Calculated properties

| Crystal | Space group | Theory | Remark | Result |
|---|---|---|---|---|
| Ti<sub>2</sub>Ni<sub>4</sub>ZnAl | P-3m1 | SevenNet-0 (machine-learned potential) | - | shear modulus (Hill average) 35.60 GPa; Young's modulus (Hill average) 99.76 GPa; elastic constant C11 230.3 GPa; elastic constant C12 144.3 GPa; elastic constant C13 134.8 GPa; elastic constant C33 227.5 GPa |
| Ti2WAl2 | C2/m | PET-OMat-S (machine-learned potential) | - | shear modulus (Hill average) 61.16 GPa; Young's modulus (Hill average) 159.1 GPa; Poisson's ratio (Hill average) 0.301; longitudinal speed of sound in a polycrystal 5.587 km/s; transverse speed of sound in a polycrystal 2.983 km/s; elastic Debye temperature 392.8 K |
| Ti<sub>2</sub>Al<sub>3</sub> | I4/mmm | EAM (force field) | doubtful: it relaxed to a cell whose proportions differ from the given one's by over 8% | shear modulus (Hill average) 20.96 GPa; Young's modulus (Hill average) 55.83 GPa; elastic constant C11 116.8 GPa; elastic constant C12 35.23 GPa; elastic constant C13 43.36 GPa; elastic constant C33 54.08 GPa |
| WHfSi3C5 | P3m1 | PET-OMat-S (machine-learned potential) | - | shear modulus (Hill average) 82.07 GPa; Young's modulus (Hill average) 214.4 GPa; elastic constant C11 321.5 GPa; elastic constant C12 107.6 GPa; elastic constant C13 105.4 GPa; elastic constant C33 386.2 GPa |
| PbBiAsSe<sub>5</sub> | P-1 | PBEsol | - | shear modulus (Hill average) 14.36 GPa; Young's modulus (Hill average) 36.90 GPa; Poisson's ratio (Hill average) 0.285; longitudinal speed of sound in a polycrystal 2.633 km/s; transverse speed of sound in a polycrystal 1.445 km/s |
| Mo4Mn5CrNi2 | C2/m | SevenNet-l3i5 (machine-learned potential) | - | shear modulus (Hill average) 71.49 GPa; Young's modulus (Hill average) 191.4 GPa; Poisson's ratio (Hill average) 0.339; longitudinal speed of sound in a polycrystal 5.630 km/s; transverse speed of sound in a polycrystal 2.780 km/s; elastic Debye temperature 401.6 K |
| TiSn<sub>4</sub>S<sub>8</sub>Se<sub>2</sub> | C2/m | PET-OMat-S+D3(BJ) (machine-learned potential) | - | shear modulus (Hill average) 18.96 GPa; Young's modulus (Hill average) 47.44 GPa; Poisson's ratio (Hill average) 0.251 |
| HfTaSiGe | P21/m | PET-OMat-S (machine-learned potential) | - | shear modulus (Hill average) 54.38 GPa; Young's modulus (Hill average) 145.2 GPa; Poisson's ratio (Hill average) 0.335; longitudinal speed of sound in a polycrystal 4.410 km/s; transverse speed of sound in a polycrystal 2.196 km/s; elastic Debye temperature 285.6 K |
| Cs<sub>4</sub>IrS<sub>4</sub> | C2/m | MACE-MPA-0 (machine-learned potential) | not the ground state | shear modulus (Hill average) 6.91 GPa; Young's modulus (Hill average) 18.52 GPa; Poisson's ratio (Hill average) 0.340; longitudinal speed of sound in a polycrystal 2.599 km/s; transverse speed of sound in a polycrystal 1.280 km/s; elastic Debye temperature 128.1 K |
| Ba<sub>3</sub>Sc<sub>2</sub>Cu<sub>2</sub>O<sub>5</sub>S<sub>2</sub> | I4/mmm | MACE-MPA-0 (machine-learned potential) | - | shear modulus (Hill average) 41.36 GPa; Young's modulus (Hill average) 106.2 GPa; elastic constant C11 147.3 GPa; elastic constant C12 84.41 GPa; elastic constant C13 53.27 GPa; elastic constant C33 93.67 GPa |
| Si4Se5S | C2/m | MACE-MPA-0 (machine-learned potential) | doubtful: it relaxed to a cell whose proportions differ from the given one's by over 8% | shear modulus (Hill average) 21.21 GPa; Young's modulus (Hill average) 51.87 GPa; Poisson's ratio (Hill average) 0.223; longitudinal speed of sound in a polycrystal 3.797 km/s; transverse speed of sound in a polycrystal 2.268 km/s; elastic Debye temperature 267.9 K |
| alpha-GaAgO<sub>2</sub> | R-3m | PBEsol | - | shear modulus (Hill average) 49.61 GPa; Young's modulus (Hill average) 134.6 GPa; elastic constant C11 244.2 GPa; elastic constant C12 89.98 GPa; elastic constant C13 83.98 GPa |